Computed values

At the HISS level, the (100) surface of TaAlB [Cmcm] (4.9 Å film) shows a computed band gap of 0.0 eV.
At the GW (G₀W₀@PBEsol) level, MgPbSSe (11-20) [P-6m2, #187] (film 6.0 angstroms in thickness) shows a computed band gap of 1.7 eV.
At the hybrid DFT (HSE06) level, Mg2TeS [Cm] shows a computed band gap of 2.8 eV.
At the hybrid DFT (HSE06) level, BaZrIr (100) [P4/nmm, #129] (film 11.7 angstroms in thickness) shows a computed band gap of 0.0 eV.